Computed values

compound, case, functional, remark, result
"freestanding ZrO₂ membrane with (1̄11) faces and 5 cation layers, derived from the monoclinic P21/c polymorph", "clean surface, 2×1 supercell", r²SCAN+rVV10, not checked against measurements; the k-mesh can miss a band edge, "electron affinity from the bulk CBM, averaged over both surfaces 3.02 eV"
free-standing (100) slab of polar orthorhombic (Pca21) HfO₂ with 6 cation layers, "polar c axis, 1 O adsorbed as peroxide per 25 Å² cell on each surface", HSE06 on r²SCAN+rVV10 geometries, not checked against measurements; the k-mesh can miss a band edge, "electron affinity from the bulk CBM, averaged over both surfaces 2.44 eV"
free-standing (101) slab of polar orthorhombic (Pca21) Hf₀.₅Zr₀.₅O₂ with 8 cation layers, "polar direction c, Hf/Zr/Hf/Zr plane sequence, each surface loses 2 O per 37 Å² cell and gains 2 F per O lost", r²SCAN+rVV10, not checked against measurements; it may have no barrier to the lower form; only metastable; the k-mesh can miss a band edge, "electron affinity (EA) based on the bulk conduction band edge, on the face with positive polarisation charge 3.45 eV; χ (bulk CBM, P⁻ surface) 5.26 eV"